Computed values

Crystal; Space group; System; Theory; Remark; Result
tetragonal Y₂RhAl₄Ge₂; I4/mmm, #139; -; WC; -; density of states within about 0.2 eV of the Fermi level 0.280 states/eV per atom
tetragonal LaCoC; P4₂/mmc, #131; neutral interstitial H atom (Hᵢ), supercell of 24 atoms; PBEsol+DMFT; -; "largest lasting moment of a d shell in the paramagnet 0.794 μB; largest instantaneous moment of a d shell 1.562 μB"
Sr2Pd3; Cmce; (110) surface, 7.2 Å film; r²SCAN+D3(BJ)-ATM; -; surface energy 1.19 J/m²
monoclinic Mg₂SeTe; Cm, #8; Sb dopant on a Se site (Sb_Se) (site 2 of 2), substitution level 1/12; DFT-LDA; -; "net spin moment of the cell 1 μB; largest spin moment on one atom 0.536 μB"
trigonal In₈Se₇S; P3m1, #156; -; rVV10; -; calculated gap between filled and empty levels 0.022 eV
hexagonal Sc₆ZnTe₂ (101̄0); P6̄2m, #189; 6.7 Å thick; DFT-LDA; doubtful: it includes the strain energy of another functional's geometry; surface energy 1.08 J/m²
orthorhombic CaAuAl₂ (001); Cmcm, #63; 7.0 Å thick; HSEsol; doubtful: it includes the strain energy of another functional's geometry; surface energy 1.43 J/m²
monoclinic Cs₄PdPtNi₂H₁₂; C2/m, #12; -; HSE06 hybrid DFT; -; density of states within about 0.4 eV of the Fermi level 0.116 states/eV per atom
cubic MnCoPtAl (110); F4̄3m, #216; 6.3 Å thick; GAM; doubtful; spin polarisation near the Fermi level -39.20 %
tetragonal Zr₂TiNbN₄; P4mm, #99; O dopant on a N site (O_N) (next to 4 Nb, 1 Ti and 1 Zr), substitution level 1/16; DFT (PBEsol); -; density of states within about 0.4 eV of the Fermi level 0.399 states/eV per atom
rhombohedral AlBiS₂ (112̄0); R3̄m, #166; 10.5 Å thick; HISS; doubtful: it includes the strain energy of another functional's geometry; surface energy 0.39 J/m²
La2Y2BiSb; Imma; -; r2SCAN meta-GGA; -; bulk modulus 57 GPa
LaSc2Ga2; I4/mmm; (100) surface, 8.8 Å film; r²SCAN+SOC; -; surface energy 1.28 J/m²
trigonal InGa₂Al₅N₈; P3m1, #156; neutral Ga antisite on the In site (Ga_In), pure-element reservoirs, 64-atom supercell; r2SCAN meta-GGA; -; defect formation energy -1.86 eV
trigonal SnPt₂S₂Se₄; P3m1, #156; neutral S-site vacancy (V_S) (next to 3 Sn), pure-element reservoirs, 36-atom supercell; r²SCAN+D3(BJ)-ATM; doubtful: it includes the strain energy of another functional's geometry; defect formation energy 1.95 eV
orthorhombic La₂Pt₃AgGe₄; C222, #21; Ga dopant on a Ge site (Ga_Ge) (site 3 of 3), substitution level 1/12; optB88-vdW; doubtful: it includes the strain energy of another functional's geometry; substitution energy -0.06 eV